According to GGA-PBEsol, Cu2SnF6 (P-31m, no. 162) has a net spin moment of 0.00 μB per atom.
According to revTPSS, Bi2FeAlO6 (R3, no. 146) has a net spin moment of 0.50 μB per atom.
In experiments on TiO2 (P42/mnm), the smallest direct gap is 3.2 eV (rutile). At the GGA-PBEsol level, rutile titanium(IV) oxide (P4_2/mnm, no. 136) shows a calculated minimum vertical band gap of 1.898 eV.
According to GGA-PBEsol, ordered Zr0.5Ti0.5Si2 (C2/m, no. 12) has a lattice parameter along the a axis of 13.97 Å, a lattice parameter b of 3.604 Å, a length of lattice vector c of 7.215 Å, a crystallographic density Dx of 4.596 g/cm^3, a mean nearest-neighbor separation of 2.511 Å and a ∠(a, c) of the conventional cell of 90.08 °.
At the GGA-PBE level, Na3AsSe3 (P213) shows a volume per atom of 26.0 Å³ per atom.
At the GGA-PBE level, CoPbSn2 (Cmce, no. 64) shows a maximum atom-resolved spin moment of 0.000 μ_B.
According to rSCAN, Heusler TiCo2Mn (Fm-3m, no. 225) (remark: doubtful) has a net spin moment of 1.25 μB per atom.
According to revPBE, a 2D sheet of FeInO2Cl2 (remark: doubtful) has an electron affinity of 6.41 eV.